r2SCAN+D3(BJ) gives Ag4Bi3O4S4Sb [I4mm] (remark: doubtful: the cell and its end members may not have kept one structure) an alloy formation enthalpy from the P4/nmm parent compounds AgBiOS and AgSbOS of -9.036 meV atom⁻¹.